Calculated properties

CoNi3Te8V4 (space group Pm) by r²SCAN+rVV10 -> depth of a free layer's highest filled level below the vacuum's 4.55 eV, step in the vacuum level across a free layer 0.02 eV, calculated excess of a free layer's band gap over the crystal's 0.00 eV, net moment of a free layer 6.5 μB per nm², exfoliation energy 23.2 meV/Å²
1T-Se2Ti (space group P-3m1), orbitals: Se Ti by r²SCAN+rVV10 -> depth of a free layer's highest filled level below the vacuum's 5.46 eV, step in the vacuum level across a free layer 0.00 eV, calculated excess of a free layer's band gap over the crystal's 0.00 eV, net moment of a free layer 0 μB per nm², exfoliation energy 21.8 meV/Å²